{"formula": "orthorhombic TiSc₂O₅", "sg": "Cmc2₁, no. 36", "xc": "r2SCAN+U", "calculated band gap E_g [eV]": 3.84}